reduced-density amorphous InGaZnO4 (ρ = 5.53 g cm⁻³), O atom (bonded to 1 In and 2 Ga at 1.83 to 2.22 Å), defect-free, quenched sample 4; r2SCAN with semicore states (remark: such values missed their lab check; a learned potential made the glass); ¹⁷O quadrupole coupling C_Q (eQV_zz/h): 5.56 MHz